Computed values

r2SCAN predicts that trigonal AgGaZn(112̄0) surface [P3m1] (5.8 Å thick film) has a work function of 4.09 eV.
r2SCAN gives tetragonal InPd₇Sb₂(100) surface [I4/mmm] (8.0 Å thick film) a work function of 4.47 eV.
LDA gives monoclinic AuCoS₂(010) surface [P2/c] (16.6 Å thick film) a work function of 5.22 eV.
r²SCAN+rVV10 gives tetragonal Au₃Pt(110) surface [P4/mmm] (8.1 Å thick film) a work function of 5.36 eV.
r²SCAN+D3(BJ)-ATM gives the (10-10) surface of MgAu4CuAl2 [R-3m] (6.4 Å film) (remark: doubtful: the cells may differ in a second way, such as a distortion that only some of them made, so their differences needn't come from the stated change) a work function of 4.43 eV.
PBEsol gives monoclinic Hf₅N₅Ti(100) surface [C2/m] (9.4 Å thick film) a work function of 3.38 eV.
LDA gives a 2D form of hexagonal S₂SnZn [P6₃mc] (3 ML) (remark: doubtful) a work function of 3.62 eV.
PBEsol gives monoclinic Ni₆PtZn₂(100) surface [C2/m] (15.1 Å thick film) a work function of 4.51 eV.
r2SCAN predicts that tetragonal AlFe₃(100) surface [I4/mmm] (10.0 Å thick film) has a work function of 4.80 eV.
LDA predicts that the (100) surface of Au4Ag3Sn2 [C2/m] (13.1 Å film) has a work function of 4.55 eV.
PBEsol predicts that tetragonal Ir₄Pt₅(100) surface [I4/mmm] (12.4 Å thick film) has a work function of 5.21 eV.
HISS+SOC gives tetragonal BPt(100) surface [I4/mmm] (3.8 Å thick film) a work function of 5.07 eV.
PBEsol gives neutral sulfur on the selenium site (site 2 of 5) in a sheet of Hf₂SSe₅Ta (27 atoms per supercell) a work function of 4.94 eV.
SG4 predicts that tetragonal Ru₃Sc₄Si(110) surface [P4/mmm] (6.9 Å thick film) has a work function of 4.18 eV.
HISS gives monoclinic GaInSSe(100) surface [P2/m] (14.2 Å thick film) a work function of 5.73 eV.
PBEsol predicts that hexagonal Ca₃Ga₃Ge₂Mn(101̄0) surface [P6̄2m] (18.1 Å thick film) has a work function of 3.03 eV.